Simulation summary

With DFT-LDA, we obtain for a neutral germanium vacancy (site 1 of 2) in HfTiGe₂O₈ (Imm2, #44) (24-atom cell) (remark: doubtful: the moment doesn't fit the electron count, so bands are partly filled on this k-mesh) a computed largest energy gap near the Fermi level of 1.712 eV and a computed ε(lowest unoccupied) − ε(highest occupied) of 0.000 eV.
Calculations on substitutional copper on the zirconium site in 1T-zirconium ditelluride (1 in 9) with PET-OMat-S (machine-learned potential) (remark: doubtful: it includes the strain energy of another functional's geometry) yield an energy of substitution of 3.7 eV.
With DFT (PBEsol), we obtain for the (001) surface plane of MnCoPt₂Ni₂ (P2/m, #10) (12.7 Å film) a computed energy gap of 0.0 eV.
Calculations on substitutional fluorine on the nitrogen site (site 1 of 5) in Ta₅WCN₅ (Pm, #6) (1 in 10) with r²SCAN+SOC (remark: doubtful: it includes the strain energy of another functional's geometry) yield an energy of substitution of 1.6 eV.
Calculations on Ga₅P₃As₂ (Cm, #8) with r²SCAN+D3(BJ)-ATM (remark: doubtful) yield a CBM effective mass of 0.20 m_0.
With optB88-vdW, we obtain for MoRu₆ (C2/m, #12) a DOS near EF (about ±0.2 eV) of 1.081 states/eV per atom.
Calculations on an atomically thin sheet of Hf₂NbSnS₈ (P2/m, #10) (1 layer) with rev-vdW-DF2 yield a DOS near EF (about ±0.2 eV) of 0.284 states/eV per atom.
With r²SCAN+SOC, we obtain for the (101̄0) surface plane of PdAuIn₂ (P3̄m1, #164) (14.5 Å film) a DOS near EF (about ±0.2 eV) of 0.357 states/eV per atom.
Calculations on substitutional arsenic on the sulfur site (site 4 of 5) in Hf₂Sn₂S₅Se₃ (P3m1, #156) (1 in 15) with mTASK yield a computed ε(lowest unoccupied) − ε(highest occupied) of 0.000 eV.
With DFT (PBEsol), we obtain for the (110) surface plane of Cs₂BiF₆ (Fm3̄m, #225) (9.9 Å film) a DOS near EF (about ±0.2 eV) of 0.531 states/eV per atom.
With hybrid DFT (HSE06), we obtain for the (001) surface of LaNiCu2 (P-1) (12.0 Å film) (remark: doubtful: it includes the strain energy of another functional's geometry) a specific surface energy of 1.2 J/m².
With hybrid DFT (HSE06), we obtain for substitutional cobalt on the platinum site in SrMgHfPt₂ (I4̄m2, #119) (1 in 10) an energy of substitution of 3.2 eV.
Calculations on EuRu2Si2 (I4/mmm) with v2-sregTM yield a total magnetic moment per atom of 1.4 μ_B/atom.
With DFT (r2SCAN), we obtain for Y2Rh5As2 (P4/mmm) a cell length a of 4.182 Å and a lattice constant c of 8.801 Å.
With DFT (r2SCAN), we obtain for Ti6N5 (C2/m) a minimum nearest-neighbour distance of 2.015 Å.
Calculations on Pb substituting for Sb in PdSbF6 (Fm-3m) (1 in 4) with DFT (PBEsol) yield a DOS near EF (about ±0.4 eV) of 0.343 states/eV per atom.